Within r²SCAN, Rb$_{2}$PbZnF$_{6}$ in No. 225 (keeping the Rb$_{2}$CdZnF$_{6}$ lattice) is found to have a mean distance to the nearest neighbour of 2.204 Å and a mean distance from the Pb site to its 6 nearest neighbours of 2.306 Å.
Within r²SCAN, ordered Sr$_{0.5}$Ca$_{0.5}$Sb$_{2}$ in No. 2 ((001) biaxial strain, ε$_{∥}$ = +1%, ε$_{⊥}$ = 0) is found to have a mean distance to the nearest neighbour of 3.062 Å, a shortest distance from Ca to its first shell of neighbours of 3.340 Å and a longest distance from Ca to its first shell of neighbours of 4.229 Å.
Within r²SCAN, Ag$_{2}$Bi$_{2}$S$_{3}$Se in No. 5 (keeping the Ag$_{2}$Tl$_{2}$S$_{3}$Se lattice) is found to have a mean distance to the nearest neighbour of 2.530 Å and a mean distance from the Bi site to its 4 nearest neighbours of 2.714 Å.
Within PBEsol, Al$_{2}$BAs$_{3}$ in No. 44 ((100) biaxial strain, ε$_{∥}$ = +1%, ε$_{⊥}$ = 0) is found to have a mean distance to the nearest neighbour of 2.225 Å, a shortest distance from Al to its first shell of neighbours of 2.435 Å and a longest distance from Al to its first shell of neighbours of 2.484 Å.
2H-silicon carbide (under +3% shear between [1$\bar{1}$00] and [0001]) was studied in r²SCAN, where its mean distance to the nearest neighbour equals 1.875 Å, its shortest distance from C to its first shell of neighbours equals 1.873 Å and its longest distance from C to its first shell of neighbours equals 1.897 Å.
Within r²SCAN, Nb3Au in Pm-3n (+3% biaxial strain in the (111) plane, other dimensions held) is found to have a mean distance to the nearest neighbour of 2.737 Å, a shortest distance from Nb to its first shell of neighbours of 2.661 Å and a longest distance from Nb to its first shell of neighbours of 3.328 Å.
Within HSE06, BaCu2O2 in I41/amd (+1.5% shear strain between [100] and [001]) is found to have a mean distance to the nearest neighbour of 1.993 Å, a shortest distance from O to its first shell of neighbours of 1.833 Å and a longest distance from O to its first shell of neighbours of 1.837 Å.
Within r²SCAN, Ag3AuSe2 in R32 (on the lattice of Ag3AuS2) is found to have a mean distance to the nearest neighbour of 2.442 Å and a mean distance from the Se site to its 4 nearest neighbours of 2.462 Å.
MgTiNi$_{2}$ in No. 225 (keeping the MgZrNi$_{2}$ lattice) was studied in r²SCAN, where its mean distance to the nearest neighbour equals 2.688 Å and its mean distance from the Ti site to its 8 nearest neighbours equals 2.688 Å.
Within HSE06, β-tungsten trioxide in No. 60 (remark: doubtful: two programs disagree under PBEsol) is found to have a mean distance to the nearest neighbour of 1.774 Å, a shortest distance from W to its first shell of neighbours of 1.757 Å and a longest distance from W to its first shell of neighbours of 2.127 Å.
YScO$_{3}$ (yttrium scandate) in No. 11 (keeping the LaScO$_{3}$ lattice) was studied in r²SCAN, where its mean distance to the nearest neighbour equals 2.081 Å and its mean distance from the Y site to its 7 nearest neighbours equals 2.487 Å.
SrCaPt$_{2}$Mg in No. 44 (keeping the SrCaPt$_{2}$Ga lattice) was studied in r²SCAN, where its mean distance to the nearest neighbour equals 2.808 Å and its mean distance from the Mg site to its 4 nearest neighbours equals 2.606 Å.